monoclinic CdZn2Se3 (Cc); r²SCAN+rVV10; r2SCAN phonon thermal conductivity in the a direction at room temperature from Boltzmann transport theory 6.21 W/mK; lattice thermal cond. κ_latt ∥ b (T = 300 K, r2SCAN, Boltzmann eq.) 5.48 W/mK; lattice thermal conductivity κ_L in the c direction at room temperature from the phonon BTE with the r2SCAN functional 5.90 W/mK; κ-weighted median phonon MFP (r2SCAN, BTE, 300 K) 143.9 nm; isotropic average of the lattice thermal conductivity tensor at room temperature without isotopic disorder (phonon Boltzmann equation, r2SCAN meta-GGA) 5.92 W/mK; four-phonon scattering fraction for heat-carrying modes at room temperature from the Boltzmann transport equation with r2SCAN 15.9 %
trigonal K3BiAs6Se12 (P-3); r²SCAN+rVV10; r2SCAN phonon thermal conductivity in the a direction at room temperature from Boltzmann transport theory 0.60 W/mK; lattice thermal cond. κ_latt ∥ b (T = 300 K, r2SCAN, Boltzmann eq.) 0.60 W/mK; lattice thermal conductivity κ_L in the c direction at room temperature from the phonon BTE with the r2SCAN functional 0.32 W/mK; κ-weighted median phonon MFP (r2SCAN, BTE, 300 K) 11.9 nm; isotropic average of the lattice thermal conductivity tensor at room temperature without isotopic disorder (phonon Boltzmann equation, r2SCAN meta-GGA) 0.51 W/mK; four-phonon scattering fraction for heat-carrying modes at room temperature from the Boltzmann transport equation with r2SCAN 11.7 %
orthorhombic LiCaAs (Pnma); r2SCAN; r2SCAN phonon thermal conductivity in the a direction at room temperature from Boltzmann transport theory 5.64 W/mK; lattice thermal cond. κ_latt ∥ b (T = 300 K, r2SCAN, Boltzmann eq.) 6.21 W/mK; lattice thermal conductivity κ_L in the c direction at room temperature from the phonon BTE with the r2SCAN functional 4.04 W/mK; κ-weighted median phonon MFP (r2SCAN, BTE, 300 K) 24.2 nm; isotropic average of the lattice thermal conductivity tensor at room temperature without isotopic disorder (phonon Boltzmann equation, r2SCAN meta-GGA) 5.35 W/mK; four-phonon scattering fraction for heat-carrying modes at room temperature from the Boltzmann transport equation with r2SCAN 11.0 %
ZnAl2O4 spinel (Fd-3m); r2SCAN; r2SCAN phonon thermal conductivity in the a direction at room temperature from Boltzmann transport theory 29.18 W/mK; lattice thermal cond. κ_latt ∥ b (T = 300 K, r2SCAN, Boltzmann eq.) 29.18 W/mK; lattice thermal conductivity κ_L in the c direction at room temperature from the phonon BTE with the r2SCAN functional 29.18 W/mK; κ-weighted median phonon MFP (r2SCAN, BTE, 300 K) 108.9 nm; isotropic average of the lattice thermal conductivity tensor at room temperature without isotopic disorder (phonon Boltzmann equation, r2SCAN meta-GGA) 30.03 W/mK; four-phonon scattering fraction for heat-carrying modes at room temperature from the Boltzmann transport equation with r2SCAN 3.0 %; vs lab value: thermal conductivity = 27.3 W/(m K) (ceramic, 97.0% dense, xenon flash)
triclinic Ba3Al3N5 (P-1); r2SCAN; r2SCAN phonon thermal conductivity in the a direction at room temperature from Boltzmann transport theory 4.00 W/mK; lattice thermal cond. κ_latt ∥ b (T = 300 K, r2SCAN, Boltzmann eq.) 4.46 W/mK; lattice thermal conductivity κ_L in the c direction at room temperature from the phonon BTE with the r2SCAN functional 4.78 W/mK; κ-weighted median phonon MFP (r2SCAN, BTE, 300 K) 60.8 nm; isotropic average of the lattice thermal conductivity tensor at room temperature without isotopic disorder (phonon Boltzmann equation, r2SCAN meta-GGA) 4.37 W/mK; four-phonon scattering fraction for heat-carrying modes at room temperature from the Boltzmann transport equation with r2SCAN 4.9 %
forsterite (Mg2SiO4) (Pnma); r2SCAN; r2SCAN phonon thermal conductivity in the a direction at room temperature from Boltzmann transport theory 6.54 W/mK; lattice thermal cond. κ_latt ∥ b (T = 300 K, r2SCAN, Boltzmann eq.) 12.09 W/mK; lattice thermal conductivity κ_L in the c direction at room temperature from the phonon BTE with the r2SCAN functional 13.97 W/mK; κ-weighted median phonon MFP (r2SCAN, BTE, 300 K) 30.0 nm; isotropic average of the lattice thermal conductivity tensor at room temperature without isotopic disorder (phonon Boltzmann equation, r2SCAN meta-GGA) 11.07 W/mK; four-phonon scattering fraction for heat-carrying modes at room temperature from the Boltzmann transport equation with r2SCAN 4.0 %; vs lab value: thermal conductivity = 3 W/(m K) (forsterite, ceramic, approximate typical value), thermal conductivity = 3.336 W/(m K) (forsterite, ceramic)
monoclinic Ca2Ge3O8 (C2/m); r²SCAN+rVV10; r2SCAN phonon thermal conductivity in the a direction at room temperature from Boltzmann transport theory 8.18 W/mK; lattice thermal cond. κ_latt ∥ b (T = 300 K, r2SCAN, Boltzmann eq.) 6.87 W/mK; lattice thermal conductivity κ_L in the c direction at room temperature from the phonon BTE with the r2SCAN functional 11.32 W/mK; κ-weighted median phonon MFP (r2SCAN, BTE, 300 K) 47.6 nm; isotropic average of the lattice thermal conductivity tensor at room temperature without isotopic disorder (phonon Boltzmann equation, r2SCAN meta-GGA) 8.63 W/mK; four-phonon scattering fraction for heat-carrying modes at room temperature from the Boltzmann transport equation with r2SCAN 5.1 %
orthorhombic Zn2VN3 (Cmc21); r2SCAN; r2SCAN phonon thermal conductivity in the a direction at room temperature from Boltzmann transport theory 27.16 W/mK; lattice thermal cond. κ_latt ∥ b (T = 300 K, r2SCAN, Boltzmann eq.) 26.98 W/mK; lattice thermal conductivity κ_L in the c direction at room temperature from the phonon BTE with the r2SCAN functional 28.60 W/mK; κ-weighted median phonon MFP (r2SCAN, BTE, 300 K) 286.8 nm; isotropic average of the lattice thermal conductivity tensor at room temperature without isotopic disorder (phonon Boltzmann equation, r2SCAN meta-GGA) 28.56 W/mK; four-phonon scattering fraction for heat-carrying modes at room temperature from the Boltzmann transport equation with r2SCAN 6.2 %
monoclinic CrPTe3 (C2/m); r²SCAN+rVV10 (remark: without scattering by spins); r2SCAN phonon thermal conductivity in the a direction at room temperature from Boltzmann transport theory 0.99 W/mK; lattice thermal cond. κ_latt ∥ b (T = 300 K, r2SCAN, Boltzmann eq.) 2.39 W/mK; lattice thermal conductivity κ_L in the c direction at room temperature from the phonon BTE with the r2SCAN functional 2.40 W/mK; isotropic average of the lattice thermal conductivity tensor at room temperature without isotopic disorder (phonon Boltzmann equation, r2SCAN meta-GGA) 1.83 W/mK; r2SCAN Boltzmann-transport lattice thermal conductivity κ_l along the best-conducting direction at room temperature 2.40 W/mK
CdZnGe2P4 (I-4); r²SCAN+rVV10; r2SCAN phonon thermal conductivity in the a direction at room temperature from Boltzmann transport theory 20.34 W/mK; lattice thermal cond. κ_latt ∥ b (T = 300 K, r2SCAN, Boltzmann eq.) 20.34 W/mK; lattice thermal conductivity κ_L in the c direction at room temperature from the phonon BTE with the r2SCAN functional 19.62 W/mK; κ-weighted median phonon MFP (r2SCAN, BTE, 300 K) 371.0 nm; isotropic average of the lattice thermal conductivity tensor at room temperature without isotopic disorder (phonon Boltzmann equation, r2SCAN meta-GGA) 21.37 W/mK; four-phonon scattering fraction for heat-carrying modes at room temperature from the Boltzmann transport equation with r2SCAN 10.0 %
chalcopyrite AgInS2; r2SCAN; r2SCAN phonon thermal conductivity in the a direction at room temperature from Boltzmann transport theory 0.94 W/mK; lattice thermal cond. κ_latt ∥ b (T = 300 K, r2SCAN, Boltzmann eq.) 0.94 W/mK; lattice thermal conductivity κ_L in the c direction at room temperature from the phonon BTE with the r2SCAN functional 0.98 W/mK; κ-weighted median phonon MFP (r2SCAN, BTE, 300 K) 18.3 nm; isotropic average of the lattice thermal conductivity tensor at room temperature without isotopic disorder (phonon Boltzmann equation, r2SCAN meta-GGA) 0.96 W/mK; four-phonon scattering fraction for heat-carrying modes at room temperature from the Boltzmann transport equation with r2SCAN 38.1 %
orthorhombic Mg2GaAsN4 (Pmn21); r2SCAN; r2SCAN phonon thermal conductivity in the a direction at room temperature from Boltzmann transport theory 66.88 W/mK; lattice thermal cond. κ_latt ∥ b (T = 300 K, r2SCAN, Boltzmann eq.) 45.71 W/mK; lattice thermal conductivity κ_L in the c direction at room temperature from the phonon BTE with the r2SCAN functional 65.05 W/mK; κ-weighted median phonon MFP (r2SCAN, BTE, 300 K) 283.5 nm; isotropic average of the lattice thermal conductivity tensor at room temperature without isotopic disorder (phonon Boltzmann equation, r2SCAN meta-GGA) 61.33 W/mK; four-phonon scattering fraction for heat-carrying modes at room temperature from the Boltzmann transport equation with r2SCAN 2.0 %
FeSbS (P21/c); r²SCAN+rVV10; r2SCAN phonon thermal conductivity in the a direction at room temperature from Boltzmann transport theory 19.28 W/mK; lattice thermal cond. κ_latt ∥ b (T = 300 K, r2SCAN, Boltzmann eq.) 16.81 W/mK; lattice thermal conductivity κ_L in the c direction at room temperature from the phonon BTE with the r2SCAN functional 19.46 W/mK; κ-weighted median phonon MFP (r2SCAN, BTE, 300 K) 135.1 nm; isotropic average of the lattice thermal conductivity tensor at room temperature without isotopic disorder (phonon Boltzmann equation, r2SCAN meta-GGA) 18.37 W/mK; four-phonon scattering fraction for heat-carrying modes at room temperature from the Boltzmann transport equation with r2SCAN 1.6 %
orthorhombic TiGeTe4 (Cmc21); r²SCAN+rVV10; r2SCAN phonon thermal conductivity in the a direction at room temperature from Boltzmann transport theory 6.26 W/mK; lattice thermal cond. κ_latt ∥ b (T = 300 K, r2SCAN, Boltzmann eq.) 0.86 W/mK; lattice thermal conductivity κ_L in the c direction at room temperature from the phonon BTE with the r2SCAN functional 2.20 W/mK; κ-weighted median phonon MFP (r2SCAN, BTE, 300 K) 33.1 nm; isotropic average of the lattice thermal conductivity tensor at room temperature without isotopic disorder (phonon Boltzmann equation, r2SCAN meta-GGA) 3.17 W/mK; four-phonon scattering fraction for heat-carrying modes at room temperature from the Boltzmann transport equation with r2SCAN 8.5 %
orthorhombic BaLu2O4 (Cmcm); r2SCAN; r2SCAN phonon thermal conductivity in the a direction at room temperature from Boltzmann transport theory 10.08 W/mK; lattice thermal cond. κ_latt ∥ b (T = 300 K, r2SCAN, Boltzmann eq.) 6.30 W/mK; lattice thermal conductivity κ_L in the c direction at room temperature from the phonon BTE with the r2SCAN functional 6.07 W/mK; κ-weighted median phonon MFP (r2SCAN, BTE, 300 K) 27.4 nm; isotropic average of the lattice thermal conductivity tensor at room temperature without isotopic disorder (phonon Boltzmann equation, r2SCAN meta-GGA) 7.50 W/mK; four-phonon scattering fraction for heat-carrying modes at room temperature from the Boltzmann transport equation with r2SCAN 6.7 %
orthorhombic Ba2ThS4 (Pbam); r²SCAN+rVV10; r2SCAN phonon thermal conductivity in the a direction at room temperature from Boltzmann transport theory 2.93 W/mK; lattice thermal cond. κ_latt ∥ b (T = 300 K, r2SCAN, Boltzmann eq.) 2.72 W/mK; lattice thermal conductivity κ_L in the c direction at room temperature from the phonon BTE with the r2SCAN functional 5.01 W/mK; κ-weighted median phonon MFP (r2SCAN, BTE, 300 K) 41.9 nm; isotropic average of the lattice thermal conductivity tensor at room temperature without isotopic disorder (phonon Boltzmann equation, r2SCAN meta-GGA) 3.57 W/mK; four-phonon scattering fraction for heat-carrying modes at room temperature from the Boltzmann transport equation with r2SCAN 7.0 %